Calculated properties

Crystal & Symmetry & Case & Functional & Result \\
\hline
Mn7LiSe8 & No. 225 & - & r2SCAN & crystal density 5.40 g/cm³; energy relative to competing phases 30 meV atom⁻¹; cohesive energy per atom 3.71 eV/atom; electronic DOS g(E_F) 0.14 per eV per atom \\
Ti2ON2 & P1 & (-311) surface & r2SCAN & surface formation energy 1.24 J m-2 \\
double perovskite ScBa2SbO6 & - & - & diffusion Monte Carlo on cohesion (with LDA's fixed nodes, against r2SCAN) & ΔE_coh (DMC − DFT) -0.07 eV/atom \\
Ba2SrWO6 & Fm-3m & - & r2SCAN & atomic volume 16.0 Å3/atom \\
CBi & P2 & - & r2SCAN+rVV10 & ΔH_f 0.02 eV/atom \\
Y2MoO5 & P2/m & - & r2SCAN & total magnetic moment per atom 0.00 μ_B/atom \\
Bi4Ag2PdLa2 & No. 99 & - & r2SCAN+rVV10 & crystal density 9.93 g/cm³; energy relative to competing phases 74 meV atom⁻¹; cohesive energy per atom 3.88 eV/atom; electronic DOS g(E_F) 0.35 per eV per atom \\
MgIn2Ga & R-3m & - & r2SCAN & atomic volume 25.3 Å3/atom \\
K6MnGa3O12H4F2 & No. 1 & - & HSE06 & theoretical lowest direct bandgap 2.02 eV; theoretical band gap including spin-orbit coupling 1.93 eV \\
Cr2Ge & No. 12 & - & r2SCAN & ΔH_f 0.02 eV/atom \\
AlSc2FeCoO7 & No. 186 & - & r2SCAN+U & maximum atomic magnetic moment μ_max 3.78 μ_B; spontaneous magnetization 0.00 T; energy change from FM to the most stable non-FM ordering -135 meV per magnetic atom \\
MoCuTe2S6 & No. 11 & - & r2SCAN+rVV10 & ΔH_f -0.12 eV/atom \\